We ran HSE06 + transition-state theory with r2SCAN prefactors on interstitial H in a-InGaZnO4 cooled at a rate of 270 K ps⁻¹ (168-atom model no. 4) (remark: a learned potential made the glass; the activation energy is too high, to judge by measurements; the highest saddle's energy is only estimated) and found that its Arrhenius Ea of defect diffusivity D, charge +1, 100–400 °C is 1.39 eV and its base-10 logarithm of the diffusivity prefactor D0 in cm²/s in the +1 charge state, 100–400 °C is -1.9.